DFT results

Compound & System & Method & Remark & Energy released on relaxing charge state 0 from the equilibrium geometry of charge state -1 to its own [eV] \\
\hline
aluminium nitride & H_i-Mg_Al pair, total magnetic moment 0 μB for q = 0 and 1 μB for q = -1, metastable configuration at q = -1 & HISS & one charge is never the lowest (negative U); such values missed their lab check & 4.19 \\